Calculated properties

According to MACE-MPA-0 (machine-learned potential), tuite (Ca3P2O8) has a formation energy of -3.03 eV per atom. Experiment gives Ca3P2O8 (beta, R3c) a formation enthalpy of -4120.8 kJ/mol (298.15 K).
At the PBEsol level, ZrPtSi (Pnma) (remark: doubtful: it includes the strain energy of another functional's geometry) shows a formation energy of -1.23 eV per atom.
At the PBEsol level, orthorhombic SnHfO4 (Cmmm) shows a formation energy of -2.62 eV per atom.
According to LAK, tetragonal ZrHf5Si2O16 (I-4m2) (remark: doubtful: it includes the strain energy of another functional's geometry) has a formation energy of -3.65 eV per atom.
According to WC, WC-type vanadium nitride (P-6m2) (remark: doubtful: it includes the strain energy of another functional's geometry) has a formation energy of -1.58 eV per atom. As measured, VN (face centred cubic, Fm-3m) has a formation enthalpy of -218 kJ/mol.
According to rSCAN, rhombohedral GaAl3Sc4O12 (R3) (remark: doubtful: it includes the strain energy of another functional's geometry) has a formation energy of -3.40 eV per atom.
According to r²SCAN, orthorhombic NbTaNaKO6 (Pmmm) (remark: doubtful: it includes the strain energy of another functional's geometry) has a formation energy of -2.86 eV per atom.
According to PBE+D3, monoclinic In3Al3As2PBi3 (Cm) (remark: doubtful: it includes the strain energy of another functional's geometry) has a formation energy of -0.10 eV per atom.
At the PBE+D3(BJ) level, hexagonal Au2Ba (P6/mmm) (remark: doubtful: it includes the strain energy of another functional's geometry) shows a formation energy of -0.66 eV per atom.
At the PBE level, K2H6SnO6 (R-3) shows a formation energy of -1.35 eV per atom.
At the SevenNet-0 (machine-learned potential) level, tetragonal potassium hexafluoroantimonate (P42/mcm) shows a formation energy of -2.55 eV per atom.
At the PET-OMAD-S (machine-learned potential) level, trigonal Ga3LiNa2S3Se3 (P31m) shows a formation energy of -0.80 eV per atom.
At the r2SCAN+rVV10 level, rhombohedral Al2NP (R3m) shows a formation energy of -0.82 eV per atom.
According to r2SCAN+rVV10, monoclinic ZrHf2STe4Se (Cm) (remark: doubtful: it includes the strain energy of another functional's geometry) has a formation energy of -1.23 eV per atom.
According to revPBE, orthorhombic SnCu2Ag (Pmm2) (remark: doubtful: it includes the strain energy of another functional's geometry) has a formation energy of 0.10 eV per atom.
According to PET-OMat-S (machine-learned potential), cubic ZrRbCsCl6 (F-43m) has a formation energy of -2.18 eV per atom.
According to PBEsol, orthorhombic NiPdSi2 (Pmc21) (remark: doubtful: it includes the strain energy of another functional's geometry) has a formation energy of -0.59 eV per atom.
According to PBEsol, CdHg2S3 (P3m1) has a formation energy of -0.33 eV per atom.
At the LDA level, an ultrathin sheet of trigonal TiSSe (P3m1) (layer number N = 1) (remark: doubtful: it includes the strain energy of another functional's geometry) shows a formation energy of -1.25 eV per atom.
According to LDA, GeSb2Se2Te2 (R3m) (remark: doubtful: it includes the strain energy of another functional's geometry) has a formation energy of -0.17 eV per atom.
According to MACE-MPA-0+D3(BJ) (machine-learned potential), a sheet of Al2SeS (P3m1) (1 layer) has a formation energy of -0.74 eV per atom.
According to MACE-MPA-0 (machine-learned potential), KYSO (P2/m) has a formation energy of -2.26 eV per atom.
According to WC, an ultrathin sheet of 2H-tantalum disulfide (P63/mmc) (layer number N = 1) (remark: doubtful: it includes the strain energy of another functional's geometry) has a formation energy of -1.11 eV per atom.
According to SevenNet-l3i5 (machine-learned potential), NaLiAl2O4 (C2/m) has a formation energy of -2.61 eV per atom.